{"compound": "Rb2PdF3Br", "space_group": "Amm2", "method": "PBEsol", "volumetric mass density [g/cc]": 4.382, "mean distance to the closest neighbouring atom [Å]": 2.279, "a [Å]": 3.846, "cell parameter along the b axis [Å]": 10.11, "c-axis length [Å]": 8.072, "mean Rb-site bond distance (CN = 6) [Å]": 2.878}
{"compound": "Cd3Sn3BiAs2Sb3", "space_group": "Cm", "method": "r²SCAN", "volumetric mass density [g/cc]": 5.912, "mean distance to the closest neighbouring atom [Å]": 2.711, "a [Å]": 7.893, "cell parameter along the b axis [Å]": 13.68, "c-axis length [Å]": 7.829, "β (conventional cell) [deg]": 109.6}
{"compound": "Ti2CuZn", "space_group": "I4/mmm", "method": "PBEsol", "volumetric mass density [g/cc]": 6.549, "mean distance to the closest neighbouring atom [Å]": 2.719, "a [Å]": 3.845, "c-axis length [Å]": 7.707, "mean Cu-site bond distance (CN = 12) [Å]": 2.721}
{"compound": "In2GaAlSbP3", "space_group": "Pm", "method": "r²SCAN", "volumetric mass density [g/cc]": 4.499, "mean distance to the closest neighbouring atom [Å]": 2.451, "a [Å]": 6.767, "cell parameter along the b axis [Å]": 4.125, "c-axis length [Å]": 7.154, "β (conventional cell) [deg]": 90.28}
{"compound": "La3Y3Al2C2", "space_group": "Fmmm", "method": "r²SCAN", "volumetric mass density [g/cc]": 4.873, "mean distance to the closest neighbouring atom [Å]": 2.719, "a [Å]": 9.852, "cell parameter along the b axis [Å]": 10.16, "c-axis length [Å]": 10.37, "mean separation ⟨d⟩ between yttrium and its 2 closest neighbors [Å]": 2.464}
{"compound": "Li2MgSnTe4", "space_group": "P2/m", "method": "r²SCAN", "volumetric mass density [g/cc]": 5.171, "mean distance to the closest neighbouring atom [Å]": 2.953, "a [Å]": 7.294, "cell parameter along the b axis [Å]": 4.170, "c-axis length [Å]": 7.447, "β (conventional cell) [deg]": 108.9}
{"compound": "Nb2PtS4Se2", "space_group": "P3m1", "method": "r2SCAN+D3(BJ)", "volumetric mass density [g/cc]": 6.072, "mean distance to the closest neighbouring atom [Å]": 2.476, "a [Å]": 3.477, "c-axis length [Å]": 17.42, "mean Nb-site bond distance (CN = 6) [Å]": 2.520}
{"compound": "Sc3GaO", "space_group": "Pm-3m", "method": "r²SCAN", "volumetric mass density [g/cc]": 4.492, "mean distance to the closest neighbouring atom [Å]": 2.348, "a [Å]": 4.337, "mean Ga-site bond distance (CN = 12) [Å]": 3.066}
{"compound": "ScNb2Si", "space_group": "P4/mmm", "method": "r²SCAN", "volumetric mass density [g/cc]": 6.164, "mean distance to the closest neighbouring atom [Å]": 2.790, "a [Å]": 3.946, "c-axis length [Å]": 4.478, "mean Si-site bond distance (CN = 12) [Å]": 2.920}
{"compound": "Zn2In3AlO8", "space_group": "R-3m", "method": "r²SCAN", "volumetric mass density [g/cc]": 6.288, "mean distance to the closest neighbouring atom [Å]": 2.004, "a [Å]": 6.201, "c-axis length [Å]": 14.99, "mean Zn-site bond distance (CN = 4) [Å]": 2.024}
{"compound": "W4V2CN", "space_group": "P-3m1", "method": "r²SCAN", "volumetric mass density [g/cc]": 13.83, "mean distance to the closest neighbouring atom [Å]": 2.275, "a [Å]": 2.966, "c-axis length [Å]": 13.61, "mean W-site bond distance (CN = 3) [Å]": 2.125}
{"compound": "Au3Al2", "space_group": "I4/mmm", "method": "r²SCAN", "volumetric mass density [g/cc]": 13.01, "mean distance to the closest neighbouring atom [Å]": 2.721, "a [Å]": 3.430, "c-axis length [Å]": 14.00, "mean Au-site bond distance (CN = 14) [Å]": 2.982}
{"compound": "YGa3O6", "space_group": "R3", "method": "r²SCAN", "volumetric mass density [g/cc]": 6.119, "mean distance to the closest neighbouring atom [Å]": 1.968, "a [Å]": 5.197, "c-axis length [Å]": 13.72, "mean separation ⟨d⟩ between gallium and its 6 closest neighbors [Å]": 2.015, "mean separation ⟨d⟩ between yttrium and its 6 closest neighbors [Å]": 2.286}
{"compound": "TiSn2", "space_group": "I4/mmm", "method": "r²SCAN", "volumetric mass density [g/cc]": 7.514, "mean distance to the closest neighbouring atom [Å]": 2.980, "a [Å]": 3.643, "c-axis length [Å]": 9.501, "mean Ti-site bond distance (CN = 10) [Å]": 3.035}
{"compound": "Rb2InBiIBr5", "space_group": "P1", "method": "PBEsol", "volumetric mass density [g/cc]": 4.246, "mean distance to the closest neighbouring atom [Å]": 3.015, "a [Å]": 8.053, "cell parameter along the b axis [Å]": 8.229, "c-axis length [Å]": 8.239, "mean Rb-site bond distance (CN = 6) [Å]": 3.552}
{"compound": "TaV2C2", "space_group": "Immm", "method": "r²SCAN", "volumetric mass density [g/cc]": 8.968, "mean distance to the closest neighbouring atom [Å]": 2.047, "a [Å]": 3.012, "cell parameter along the b axis [Å]": 4.020, "c-axis length [Å]": 9.385, "mean Ta-site bond distance (CN = 4) [Å]": 2.177}
{"compound": "HfZrTiSe4S2", "space_group": "Cm", "method": "r2SCAN+D3(BJ)", "volumetric mass density [g/cc]": 5.502, "mean distance to the closest neighbouring atom [Å]": 2.540, "a [Å]": 13.51, "cell parameter along the b axis [Å]": 3.660, "c-axis length [Å]": 8.898, "β (conventional cell) [deg]": 106.9}
{"compound": "ScZr2N", "space_group": "Cmmm", "method": "r²SCAN", "volumetric mass density [g/cc]": 5.485, "mean distance to the closest neighbouring atom [Å]": 2.242, "a [Å]": 4.672, "cell parameter along the b axis [Å]": 9.607, "c-axis length [Å]": 3.257, "mean Zr-site bond distance (CN = 2) [Å]": 2.210}
{"compound": "Nb2WRuC4", "space_group": "P3m1", "method": "r²SCAN", "volumetric mass density [g/cc]": 9.959, "mean distance to the closest neighbouring atom [Å]": 2.175, "a [Å]": 2.966, "c-axis length [Å]": 11.35, "mean Ru-site bond distance (CN = 6) [Å]": 2.182}
{"compound": "CuB2O4", "space_group": "C2/c", "method": "HSE06", "remark": "not the ground state", "volumetric mass density [g/cc]": 4.392, "mean distance to the closest neighbouring atom [Å]": 1.520, "a [Å]": 9.100, "cell parameter along the b axis [Å]": 5.851, "c-axis length [Å]": 4.355, "β (conventional cell) [deg]": 103.4, "expt.": "CuB2O4 (tetragonal, I-42d): density = 3.859 g/cm³"}
{"compound": "LiAuTe", "space_group": "F-43m", "method": "PBEsol", "volumetric mass density [g/cc]": 8.383, "mean distance to the closest neighbouring atom [Å]": 2.773, "a [Å]": 6.404, "mean Li-site bond distance (CN = 4) [Å]": 2.773}
{"compound": "KMg2InSe2S2", "space_group": "Fmm2", "method": "r²SCAN", "volumetric mass density [g/cc]": 3.222, "mean distance to the closest neighbouring atom [Å]": 2.567, "a [Å]": 8.994, "cell parameter along the b axis [Å]": 9.621, "c-axis length [Å]": 10.12, "mean separation ⟨d⟩ between magnesium and its 4 closest neighbors [Å]": 2.563}
{"compound": "Ti2RuAl", "space_group": "Immm", "method": "r²SCAN", "volumetric mass density [g/cc]": 6.107, "mean distance to the closest neighbouring atom [Å]": 2.563, "a [Å]": 3.183, "cell parameter along the b axis [Å]": 4.431, "c-axis length [Å]": 8.628, "mean Ti-site bond distance (CN = 14) [Å]": 2.896}
{"compound": "tetragonal bismuth oxybromide", "method": "r²SCAN", "volumetric mass density [g/cc]": 7.728, "mean distance to the closest neighbouring atom [Å]": 2.618, "a [Å]": 3.930, "c-axis length [Å]": 8.483, "mean Bi-site bond distance (CN = 4) [Å]": 2.329, "expt.": "density = 8.082 g/cm³ (tetragonal, 288 K), a = 3.915, c = 8.076 Å (tetragonal)"}